First-principles data

r2SCAN meta-GGA gives GaTlSiF$_6$ [#156] a formation energy per atom of -2.74 eV/atom.
r2SCAN meta-GGA gives AuCrS2 [R3m] an average Bader charge of Au of 0.25 e, an average Bader charge of Cr of 1.39 e and an average Bader charge of S of -0.82 e.
r2SCAN meta-GGA gives Sc2Zr2Zn [I4/mmm] a resistivity × MFP, worst axis of 37.5 ×10⁻¹⁶ Ω m².
r2SCAN+SOC predicts that V$_2$MgSr$_3$O$_9$ [#164] has a spin splitting of the valence band of 0.00 meV, a valence-band spin-splitting constant of 0.00 eV Å, a SOC-induced conduction-band spin splitting of 0.00 meV and a coefficient α of the linear-in-k spin splitting in the conduction band of 0.00 eV Å.
r2SCAN+rVV10 gives Bi$_2$Sn$_2$Sr$_5$ [#64] a DOS at E$_F$ of 0.18 per eV per atom.
r2SCAN meta-GGA gives orthorhombic distrontium germanide a closest Sr–Ge contact distance of 3.18 Å.
r2SCAN meta-GGA gives Mg$_2$Sr$_2$Ba$_3$ [#166] a K$_0$ of 13 GPa.
r2SCAN meta-GGA gives Ba2Fe4CP3 [Amm2] an average Bader charge of Ba of 1.30 e, an average Bader charge of Fe of 0.55 e, an average Bader charge of C of -1.36 e and an average Bader charge of P of -1.14 e.
r2SCAN meta-GGA gives V-phase Ni$_4$Nb$_4$Si$_7$ a plasma frequency ω$_p$ of 2.20 eV, a r.m.s. Fermi speed of 2.32 ×10⁵ m/s, a figure of merit ρ$_{0λ}$ of 26.9 ×10⁻¹⁶ Ω m², an ω$_p$,min of 2.18 eV, a maximum plasma energy ħω_p of 2.20 eV and a product of bulk resistivity and mean free path (ρ$_{0λ}$) along the optimal axis of 26.3 ×10⁻¹⁶ Ω m².
r2SCAN meta-GGA predicts that Pd$_2$BaS$_3$ [#92] has a zz component of the Ba electric-field-gradient tensor in its principal axis system of -3.72 ×10²¹ V/m², a barium electric field gradient (EFG) asymmetry parameter of 0.96, a magnitude of e²qQ/h at the Ba site of 21.2 MHz and a frequency of the uppermost Ba NQR line of 12.1 MHz.
r2SCAN+rVV10 predicts that U$_2$CdRb$_2$Se$_6$ [#12] has a mean Bader basin volume V$_{Bader}$ of Rb of 29.2 Å³, a mean Bader basin volume V$_{Bader}$ of Cd of 18.8 Å³, a mean Bader basin volume V$_{Bader}$ of U of 20.7 Å³ and a mean Bader basin volume V$_{Bader}$ of Se of 37.2 Å³.
r2SCAN+rVV10 gives Au$_2$Ca$_5$Sb$_5$ [#12] an optical dielectric constant (real part, 633 nm) of 9.8 and an imaginary part of the dielectric function at 633 nm of 12.
r2SCAN meta-GGA predicts that Cs2KEuF6 [P-1] has a magnetic polarization J of 0.32 T.
r2SCAN+U predicts that U$_2$CeBa$_3$O$_9$ [#156] has a closest U–O contact distance of 2.13 Å, a closest Ce–O contact distance of 2.29 Å and a closest Ba–O contact distance of 2.80 Å.
r2SCAN meta-GGA predicts that CrTaB$_4$ [#191] has a width of the hyperbolic region of 0.00 eV and an avg. Im ε$_{inter}$ for λ from 800 to 2500 nm of 47.
r2SCAN meta-GGA predicts that AlPtMn [#194] has a N_3d(E$_F$) of Mn in states/(eV·Mn atom) of 0.27, a N_5d(E$_F$) of Pt in states/(eV·Pt atom) of 0.17 and a N_3p(E$_F$) of Al in states/(eV·Al atom) of 0.30.
r2SCAN+rVV10 predicts that Fr2ScBr5 [P4/mmm] has a convex hull distance ΔE$_{hull}$ of 36 meV/atom, a density of 4.60 g/cm³ and a SOC-corrected formation energy of -2.011 eV/atom.
HSE06 hybrid DFT gives FeHgCl$_{14}$ [#5] a calculated VBM–CBM gap of 1.12 eV.
r2SCAN meta-GGA gives Ru$_2$B$_3$ [#194] an imaginary dielectric function ε$_2$ (interband only) at 0.5 eV of 15, an imaginary dielectric function ε$_2$ (interband only) at 0.75 eV of 12, an imaginary dielectric function ε$_2$ (interband only) at 1 eV of 9.7, an imaginary dielectric function ε$_2$ (interband only) at 1.25 eV of 16, an imaginary dielectric function ε$_2$ (interband only) at 1.5 eV of 16 and an imaginary dielectric function ε$_2$ (interband only) at 2 eV of 11.
r2SCAN+rVV10 shifted to the HSE06 gap predicts that In$_2$BeBr$_4$ [#11] has a lowest photon energy with direct absorption coefficient α$_{dir}$ ≥ 1 μm⁻¹ of 3.33 eV, a calculated E$_{onset}$ − E$_g$ of 0.12 eV, a lowest photon energy with direct absorption coefficient α$_{dir}$ ≥ 10 μm⁻¹ of 3.75 eV, a direct absorption coefficient at 589 nm of 0.00 per μm and an ideal solar cell efficiency η (thickness L = 0.5 μm, direct absorption) of 2.0 %.
r2SCAN+U+rVV10 predicts that Fe$_2$PbI$_8$ [#12] has a cell volume per atom of 41.7 Å³ per atom.
r2SCAN+rVV10 gives NbS$_2$Br$_2$ [#2] a K$_0$ of 27 GPa.
r2SCAN+SOC gives SnSc$_3$Cs$_3$S$_8$ [#166] a spin splitting of the valence band of 0.00 meV, a valence-band spin-splitting constant of 0.00 eV Å, a SOC-induced conduction-band spin splitting of 0.00 meV and a coefficient α of the linear-in-k spin splitting in the conduction band of 0.00 eV Å.
r2SCAN meta-GGA gives MgNiSi2 [P21/m] an abs. cross section per particle volume (small sphere in water, 400–700 nm) of 13 μm²/μm³ and an abs. cross section per particle volume (small sphere in water, 700–1350 nm) of 7.6 μm²/μm³.
HSE06 hybrid DFT predicts that Sn$_2$Ba$_3$As$_4$ [#14] has a calculated direct band gap of 1.38 eV and a calculated band gap including spin-orbit coupling of 1.27 eV.
r2SCAN meta-GGA predicts that Ba$_3$Si$_2$ [#96] has a stiffness coefficient c$_{11}$ of 51.6 GPa, a stiffness coefficient c$_{12}$ of 18.6 GPa, a stiffness coefficient c$_{13}$ of 23.4 GPa, a stiffness coefficient c$_{33}$ of 60.1 GPa, a stiffness coefficient c$_{44}$ of 23.8 GPa and a stiffness coefficient c$_{66}$ of 10.1 GPa.
r2SCAN meta-GGA gives WC-type ZrSe a stiffness coefficient c$_{11}$ of 187 GPa, a stiffness coefficient c$_{12}$ of 80.0 GPa, a stiffness coefficient c$_{13}$ of 91.1 GPa, a stiffness coefficient c$_{33}$ of 249 GPa and a stiffness coefficient c$_{44}$ of 121 GPa.
r2SCAN+U+rVV10 predicts that MnNaCs$_3$Cl$_6$ [#167] has a cell volume per atom of 31.1 Å³ per atom.
r2SCAN meta-GGA gives CoZn [P4/mmm] a density of 8.56 g/cm³.
r2SCAN+rVV10 gives CrCuCsTe$_2$Se [#11] a closest Cu–Se contact distance of 2.40 Å, a closest Cr–Se contact distance of 2.56 Å, a closest Cu–Te contact distance of 2.59 Å, a closest Cr–Te contact distance of 2.73 Å and a closest Cs–Se contact distance of 3.56 Å.
r2SCAN meta-GGA predicts that AuNiSb$_4$ [#14] has a zz component of the Ni electric-field-gradient tensor in its principal axis system of -2.25 ×10²¹ V/m², a nickel electric field gradient (EFG) asymmetry parameter of 0.28, a magnitude of e²qQ/h at the Ni site of 8.82 MHz and a frequency of the uppermost Ni NQR line of 4.47 MHz.
r2SCAN meta-GGA predicts that Rb2TlScF6 [R-3] has a formation energy per atom of -3.32 eV/atom.